Computed values

InAt (Fm3̄m, no. 225) / PET-MAD-S 1.6 (machine-learned potential) / atomic volume: 43.1 Å3/atom
Rb2AuI3Br2 (P-1) / r²SCAN / atomic volume: 41.4 Å3/atom
NaAcPb₂S₄ (F222, no. 22) / PET-OMat-S+D3(BJ) (machine-learned potential) / atomic volume: 25.8 Å3/atom
BaSb (Fm3̄m, no. 225) / vdW-DF-cx / atomic volume: 42.4 Å3/atom